Compound & Symmetry & Method & Volume per atom [Å^3/atom] \\
\hline
Cs3Bi & Fm-3m & LDA & 44.9 \\